- adlayer of CoCp on Co/Si-terminated CoSi2(110), 1.21 nm² cell: rev-vdW-DF2 (remark: the program warned about an electronic state) Φ at 4.9 adsorbates per nm² 4.34 eV, average net Bader charge on each adsorbate at 4.9 nm^-2 -0.33 e
- atomic Al adsorbed on Al-terminated NiAl(100), 1.0 nm² cell: rev-vdW-DF2 Φ at 8.0 adsorbates per nm² 4.37 eV, average net Bader charge on each adsorbate at 8.0 nm^-2 -0.01 e, Φ at 12.1 adsorbates per nm² 4.59 eV, average net Bader charge on each adsorbate at 12.1 nm^-2 0.01 e, Φ at 14.1 adsorbates per nm² 4.31 eV, average net Bader charge on each adsorbate at 14.1 nm^-2 0.02 e
- Ru lattice-matched in-plane to an Ag(110) substrate, 2 monolayers: r2SCAN+rVV10 (remark: the program warned about an electronic state) vacuum level relative to the Fermi level 4.86 eV, shortest interfacial bond length to substrate Ag 2.98 Å, net Bader charge per atom of the first layer -0.02 e, magnitude of the Hirshfeld spin population N↑ − N↓ per atom in the top layer 0.92 μ_B, top-layer εd relative to EF -1.29 eV
- Co lattice-matched in-plane to an Al(111) substrate, 2 monolayers: r2SCAN+rVV10 vacuum level relative to the Fermi level 4.25 eV, shortest interfacial bond length to substrate Al 2.49 Å, magnitude of the Hirshfeld spin population N↑ − N↓ per atom in the top layer 2.09 μ_B, top-layer εd relative to EF -1.92 eV
- Mo(110), with half a layer of O in threefold hollows (2×1), full inhibitor layer of (dimethylamino)trimethylsilane (bound by SiMe3(NMe2) → SiC3H9* + C2H6N*), 1.82 nm² cell, 1.1 molecules per nm²: r2SCAN+rVV10 (remark: sensitive to the site) electronic work function (eWF) 3.79 eV
- O-adsorbed W(110) (θ = 21.2 O/nm², initially adsorbate-free surface), 0.85 nm² cell: RPBE//r2SCAN+rVV10 (remark: a rebuilt layer, which a real surface needn't reach; r2SCAN+rVV10 missed its lab check on level shifts; this coverage is unstable against its neighbours, or a lower structure was missed) vacuum level relative to the Fermi level 5.83 eV, change in work function from the unmodified surface 1.19 eV
- RuAl (Pm-3m), free-standing 1.04 nm thick (100) film, 7 atomic layers, both faces Al-terminated, with 5.6 Cl atoms/nm² adsorbed in an ordered layer on the top face: PBEsol on rescaled r2SCAN geometries (remark: this method missed its lab check on elements' work functions) average work function of the top and bottom surfaces 4.09 eV
- tetragonal intermetallic CuAl2 (I4/mcm), freestanding 2.9 nm (100) film, 29 atomic layers, both faces Al-terminated and cut 1.09 Å above the next Al layer: PBEsol on rescaled r2SCAN geometries (remark: this method missed its lab check on elements' work functions) workfunction ϕ 4.50 eV
- SiF adlayer on the Ru/Si-terminated RuSi(110) surface (CsCl structure), 0.97 nm² cell: rev-vdW-DF2 (remark: the surface itself rearranges) Φ at 9.3 adsorbates per nm² 6.43 eV, average net Bader charge on each adsorbate at 9.3 nm^-2 0.29 e, Φ at 10.3 adsorbates per nm² 6.45 eV, average net Bader charge on each adsorbate at 10.3 nm^-2 0.24 e, Φ at 12.3 adsorbates per nm² 6.49 eV, average net Bader charge on each adsorbate at 12.3 nm^-2 0.27 e
- an adlayer of atomic H on Sc/Si-terminated ScSi(010) (axes c < a < b), 1.16 nm² cell: rev-vdW-DF2 Φ at 13.8 adsorbates per nm² 4.62 eV, average net Bader charge on each adsorbate at 13.8 nm^-2 -0.61 e, Φ at 16.3 adsorbates per nm² 4.66 eV, average net Bader charge on each adsorbate at 16.3 nm^-2 -0.63 e, Φ at 20.6 adsorbates per nm² 4.71 eV, average net Bader charge on each adsorbate at 20.6 nm^-2 -0.63 e
- OH(ads) on RhAl(110), mixed Al–Rh termination, 1.01 nm² cell: rev-vdW-DF2 (remark: the surface itself rearranges) Φ at 9.9 adsorbates per nm² 3.22 eV, average net Bader charge on each adsorbate at 9.9 nm^-2 -0.84 e, Φ at 11.9 adsorbates per nm² 2.90 eV, average net Bader charge on each adsorbate at 11.9 nm^-2 -0.84 e, Φ at 13.8 adsorbates per nm² 3.06 eV, average net Bader charge on each adsorbate at 13.8 nm^-2 -0.82 e
- one Cr atom on suspended graphene with a V2 defect whose 4 dangling-bond atoms are exchanged alternately for N and O, where it lands, in a periodic sheet of 70 atoms: r2SCAN+rVV10 work function of the atom-bearing side 3.64 eV